First-principles data

Mg4In2AsPN8 in Pm by vdW-DF-cx => enthalpy of mixing ΔH_mix from the Pmn21 end members Mg2InPN4 and Mg2InAsN4 4.484 meV atom⁻¹